{"compound": "BaZn2(BO3)2", "space_group": "P-1", "method": "r2SCAN", "highest phonon frequency [cm-1]": 1412, "highest longitudinal phonon frequency at gamma [cm-1]": 1412, "mean phonon frequency [cm-1]": 465, "Debye temperature of the mean phonon frequency [K]": 891, "widest phonon gap [cm-1]": 223, "zero point energy [meV/atom]": 86.4}
{"compound": "Y2Fe2Si2C", "space_group": "C2/m, No. 12", "method": "r2SCAN", "highest phonon frequency [cm-1]": 845, "mean phonon frequency [cm-1]": 279, "Debye temperature of the mean phonon frequency [K]": 535, "widest phonon gap [cm-1]": 342, "zero point energy [meV/atom]": 51.9, "isochoric specific heat at 298 K [J/(g K)]": 0.413}
{"compound": "orthorhombic CaPbO3", "method": "r2SCAN", "remark": "has imaginary modes", "highest phonon frequency [cm-1]": 623, "highest longitudinal phonon frequency at gamma [cm-1]": 623}
{"compound": "K2Mn(SeO4)2·2H2O", "space_group": "P-1, No. 2", "method": "r2SCAN+U", "highest phonon frequency [cm-1]": 3592, "highest longitudinal phonon frequency at gamma [cm-1]": 3592, "mean phonon frequency [cm-1]": 634, "Debye temperature of the mean phonon frequency [K]": 1217, "widest phonon gap [cm-1]": 1745, "zero point energy [meV/atom]": 118.0}
{"compound": "Sr3Si2As4", "space_group": "C2/c, No. 15", "method": "r2SCAN+rVV10", "highest phonon frequency [cm-1]": 476, "highest longitudinal phonon frequency at gamma [cm-1]": 476, "mean phonon frequency [cm-1]": 175, "Debye temperature of the mean phonon frequency [K]": 336, "widest phonon gap [cm-1]": 69, "zero point energy [meV/atom]": 32.5}
{"compound": "beta-ReCl4", "space_group": "P2/c, No. 13", "method": "r2SCAN+rVV10", "highest phonon frequency [cm-1]": 393, "mean phonon frequency [cm-1]": 195, "Debye temperature of the mean phonon frequency [K]": 375, "widest phonon gap [cm-1]": 44, "zero point energy [meV/atom]": 36.3, "isochoric specific heat at 298 K [J/(g K)]": 0.347}
{"compound": "CuCr(PO4)2", "space_group": "P21/m", "method": "r2SCAN+U", "remark": "may be too low, without LO-TO splitting", "highest phonon frequency [cm-1]": 1134}
{"compound": "AlB2-type TiB2", "space_group": "P6/mmm, No. 191", "expt.": "Debye temperature = 820 K (calorimetric, low temperature, acoustic modes only convention, low-temperature heat capacity)", "method": "r2SCAN", "highest phonon frequency [cm-1]": 916, "mean phonon frequency [cm-1]": 556, "Debye temperature of the mean phonon frequency [K]": 1067, "widest phonon gap [cm-1]": 61, "zero point energy [meV/atom]": 103.4, "isochoric specific heat at 298 K [J/(g K)]": 0.622}
{"compound": "Mg3Si2O5(OH)4", "space_group": "P63cm, No. 185", "expt.": "Mg3Si2O5(OH)4 (serpentine): Debye temperature = 540 K (from elastic constants)", "method": "r2SCAN+rVV10", "highest phonon frequency [cm-1]": 3851, "mean phonon frequency [cm-1]": 736, "Debye temperature of the mean phonon frequency [K]": 1411, "widest phonon gap [cm-1]": 2680, "zero point energy [meV/atom]": 136.8, "isochoric specific heat at 298 K [J/(g K)]": 0.969}
{"compound": "BaTe2 (barium telluride)", "space_group": "I4/mcm, No. 140", "method": "r2SCAN+rVV10", "highest phonon frequency [cm-1]": 181, "mean phonon frequency [cm-1]": 86, "Debye temperature of the mean phonon frequency [K]": 165, "widest phonon gap [cm-1]": 44, "zero point energy [meV/atom]": 16.0, "isochoric specific heat at 298 K [J/(g K)]": 0.187}
{"compound": "Zn4MnSe5 (zinc manganese selenide)", "space_group": "Cm, No. 8", "method": "r2SCAN", "highest phonon frequency [cm-1]": 250, "highest longitudinal phonon frequency at gamma [cm-1]": 249, "mean phonon frequency [cm-1]": 153, "Debye temperature of the mean phonon frequency [K]": 293, "widest phonon gap [cm-1]": 0, "zero point energy [meV/atom]": 28.4}
{"compound": "Zr-Os compound Zr11Os4", "space_group": "Fm-3m, No. 225", "method": "r2SCAN", "highest phonon frequency [cm-1]": 241, "mean phonon frequency [cm-1]": 139, "Debye temperature of the mean phonon frequency [K]": 266, "widest phonon gap [cm-1]": 0, "zero point energy [meV/atom]": 25.8, "isochoric specific heat at 298 K [J/(g K)]": 0.203}
{"compound": "Ge2Se3S", "space_group": "Cm, No. 8", "method": "r2SCAN+rVV10", "highest phonon frequency [cm-1]": 415, "highest longitudinal phonon frequency at gamma [cm-1]": 415, "mean phonon frequency [cm-1]": 177, "Debye temperature of the mean phonon frequency [K]": 339, "widest phonon gap [cm-1]": 46, "zero point energy [meV/atom]": 32.9}
{"compound": "MgMnO3", "space_group": "Pnma", "method": "r2SCAN+U", "highest phonon frequency [cm-1]": 775, "mean phonon frequency [cm-1]": 407, "Debye temperature of the mean phonon frequency [K]": 781, "widest phonon gap [cm-1]": 24, "zero point energy [meV/atom]": 75.7, "isochoric specific heat at 298 K [J/(g K)]": 0.707}
{"compound": "CeHf7O16 (cerium hafnium oxide)", "space_group": "P1, No. 1", "method": "r2SCAN", "highest phonon frequency [cm-1]": 768, "highest longitudinal phonon frequency at gamma [cm-1]": 768, "mean phonon frequency [cm-1]": 355, "Debye temperature of the mean phonon frequency [K]": 682, "widest phonon gap [cm-1]": 0, "zero point energy [meV/atom]": 66.1}
{"compound": "BaCa(HPO4)2", "space_group": "P21/c", "method": "r2SCAN", "highest phonon frequency [cm-1]": 2840, "highest longitudinal phonon frequency at gamma [cm-1]": 2840, "mean phonon frequency [cm-1]": 614, "Debye temperature of the mean phonon frequency [K]": 1179, "widest phonon gap [cm-1]": 966, "zero point energy [meV/atom]": 114.3}
{"compound": "Ca4GeP4", "space_group": "P42/nmc, No. 137", "method": "r2SCAN", "highest phonon frequency [cm-1]": 375, "highest longitudinal phonon frequency at gamma [cm-1]": 375, "mean phonon frequency [cm-1]": 198, "Debye temperature of the mean phonon frequency [K]": 379, "widest phonon gap [cm-1]": 43, "zero point energy [meV/atom]": 36.8}
{"compound": "Ca2RhNbO6", "space_group": "P21/c", "method": "r2SCAN", "highest phonon frequency [cm-1]": 788, "mean phonon frequency [cm-1]": 350, "Debye temperature of the mean phonon frequency [K]": 671, "widest phonon gap [cm-1]": 55, "zero point energy [meV/atom]": 65.1, "isochoric specific heat at 298 K [J/(g K)]": 0.521}
{"compound": "CuInGa4Te8 (copper indium gallium telluride)", "space_group": "P-42m, No. 111", "method": "r2SCAN+rVV10", "highest phonon frequency [cm-1]": 237, "highest longitudinal phonon frequency at gamma [cm-1]": 237, "mean phonon frequency [cm-1]": 123, "Debye temperature of the mean phonon frequency [K]": 237, "widest phonon gap [cm-1]": 6, "zero point energy [meV/atom]": 23.0}
{"compound": "CaY2O4 (calcium yttrium oxide)", "space_group": "Pnma, No. 62", "method": "r2SCAN", "highest phonon frequency [cm-1]": 660, "highest longitudinal phonon frequency at gamma [cm-1]": 660, "mean phonon frequency [cm-1]": 298, "Debye temperature of the mean phonon frequency [K]": 573, "widest phonon gap [cm-1]": 45, "zero point energy [meV/atom]": 55.5}
{"compound": "Mn7Pd9", "space_group": "I4/mmm", "method": "r2SCAN", "highest phonon frequency [cm-1]": 235, "mean phonon frequency [cm-1]": 156, "Debye temperature of the mean phonon frequency [K]": 299, "widest phonon gap [cm-1]": 0, "zero point energy [meV/atom]": 29.0, "isochoric specific heat at 298 K [J/(g K)]": 0.283}
{"compound": "oP10-FeB4", "method": "r2SCAN", "highest phonon frequency [cm-1]": 949, "mean phonon frequency [cm-1]": 549, "Debye temperature of the mean phonon frequency [K]": 1053, "widest phonon gap [cm-1]": 136, "zero point energy [meV/atom]": 102.0, "isochoric specific heat at 298 K [J/(g K)]": 0.733}
{"compound": "monoclinic CaGa2O4", "method": "r2SCAN", "highest phonon frequency [cm-1]": 786, "highest longitudinal phonon frequency at gamma [cm-1]": 786, "mean phonon frequency [cm-1]": 360, "Debye temperature of the mean phonon frequency [K]": 690, "widest phonon gap [cm-1]": 81, "zero point energy [meV/atom]": 66.9}
{"compound": "CaPd(BO3)2", "space_group": "R-3", "method": "r2SCAN", "highest phonon frequency [cm-1]": 1336, "highest longitudinal phonon frequency at gamma [cm-1]": 1336, "mean phonon frequency [cm-1]": 538, "Debye temperature of the mean phonon frequency [K]": 1031, "widest phonon gap [cm-1]": 252, "zero point energy [meV/atom]": 100.0}
{"compound": "β-CaSiO3", "space_group": "P-1, No. 2", "expt.": "Debye temperature = 594 K (wollastonite, from elastic constants)", "method": "r2SCAN", "highest phonon frequency [cm-1]": 1135, "highest longitudinal phonon frequency at gamma [cm-1]": 1135, "mean phonon frequency [cm-1]": 458, "Debye temperature of the mean phonon frequency [K]": 879, "widest phonon gap [cm-1]": 151, "zero point energy [meV/atom]": 85.2}
{"compound": "InAl2As3 (indium aluminum arsenide)", "space_group": "Cc, No. 9", "method": "r2SCAN+rVV10", "highest phonon frequency [cm-1]": 384, "highest longitudinal phonon frequency at gamma [cm-1]": 384, "mean phonon frequency [cm-1]": 209, "Debye temperature of the mean phonon frequency [K]": 401, "widest phonon gap [cm-1]": 98, "zero point energy [meV/atom]": 38.9}
{"compound": "Ag2PSe4", "space_group": "Cmcm, No. 63", "method": "r2SCAN", "highest phonon frequency [cm-1]": 458, "mean phonon frequency [cm-1]": 138, "Debye temperature of the mean phonon frequency [K]": 264, "widest phonon gap [cm-1]": 92, "zero point energy [meV/atom]": 25.6, "isochoric specific heat at 298 K [J/(g K)]": 0.293}
{"compound": "RuO(SO4)", "space_group": "C2/c, No. 15", "method": "r2SCAN", "highest phonon frequency [cm-1]": 1196, "highest longitudinal phonon frequency at gamma [cm-1]": 1193, "mean phonon frequency [cm-1]": 501, "Debye temperature of the mean phonon frequency [K]": 962, "widest phonon gap [cm-1]": 160, "zero point energy [meV/atom]": 93.2}
{"compound": "LaCuMgS3 (lanthanum copper magnesium sulfide)", "space_group": "P21/m, No. 11", "method": "r2SCAN", "highest phonon frequency [cm-1]": 341, "highest longitudinal phonon frequency at gamma [cm-1]": 341, "mean phonon frequency [cm-1]": 187, "Debye temperature of the mean phonon frequency [K]": 359, "widest phonon gap [cm-1]": 0, "zero point energy [meV/atom]": 34.8}
{"compound": "K2Cr2O7 (potassium chromium oxide)", "space_group": "C2/c, No. 15", "method": "r2SCAN", "highest phonon frequency [cm-1]": 1046, "highest longitudinal phonon frequency at gamma [cm-1]": 1046, "mean phonon frequency [cm-1]": 373, "Debye temperature of the mean phonon frequency [K]": 715, "widest phonon gap [cm-1]": 190, "zero point energy [meV/atom]": 69.3}
{"compound": "Ba2SeS", "space_group": "Pmmn, No. 59", "method": "r2SCAN+rVV10", "highest phonon frequency [cm-1]": 240, "highest longitudinal phonon frequency at gamma [cm-1]": 240, "mean phonon frequency [cm-1]": 115, "Debye temperature of the mean phonon frequency [K]": 221, "widest phonon gap [cm-1]": 0, "zero point energy [meV/atom]": 21.4}
{"compound": "Cs2IrOCl5", "space_group": "Cmcm, No. 63", "method": "r2SCAN+rVV10", "highest phonon frequency [cm-1]": 822, "highest longitudinal phonon frequency at gamma [cm-1]": 822, "mean phonon frequency [cm-1]": 174, "Debye temperature of the mean phonon frequency [K]": 334, "widest phonon gap [cm-1]": 486, "zero point energy [meV/atom]": 32.4}